HISS run on O vacancy near the interface of SiO2 on Si-strained Si0.5Ge0.5(001), 0.3 Å into the Si0.5Ge0.5 from interface 1 (remark: one site in one model; shallow levels aren't counted) finished: charge state with the lowest formation energy at every Fermi level in the Si0.5Ge0.5 gap = 0.00 e